Simulation summary

CoCuF5 (space group C2/c); r2SCAN+U; elastic constant C46: -8.7 GPa
β-Cu2V2O7 (space group C2/c); r²SCAN; elastic constant C11: 76.5 GPa; elastic constant C12: 53.7 GPa; elastic constant C13: 62.3 GPa; elastic constant C22: 147 GPa; elastic constant C23: 90.4 GPa; elastic constant C33: 176 GPa
AgH3C5O3S (space group P-1); r²SCAN; elastic constant C44: 15.6 GPa; elastic constant C55: 12.6 GPa; elastic constant C66: 4.0 GPa; elastic constant C14: -0.6 GPa; elastic constant C15: 5.0 GPa; elastic constant C16: 2.8 GPa
C6H8N4O2 (space group P21/c); r2SCAN+rVV10; elastic constant C44: 29.9 GPa; elastic constant C55: 23.1 GPa; elastic constant C66: 14.5 GPa; elastic constant C15: 5.9 GPa; elastic constant C25: -2.4 GPa; elastic constant C35: 25.6 GPa